First-principles data

Within r²SCAN on r²SCAN+rVV10 geometries, a free-standing (100) film of 6 cation layers cut from polar orthorhombic (Pca21) ZrO2 (polar axis c, 1×2 cell, bare, doped with 1 Ta for Zr and 1 N for O per 51 Å² cell, dopants in the outermost cation layer) (remark: the same calculation in r2SCAN+rVV10 missed its lab check; the doped film is only metastable with the dopants in the middle) is found to have a tantalum segregation energy relative to the mid-slab position, negative values favorable of -0.544 eV per Ta.